At the SevenNet-l3i5 (machine-learned potential) level, rhombohedral SnZrO3 in R3m (remark: without LO-TO splitting) shows a top optical phonon of 526 cm⁻¹.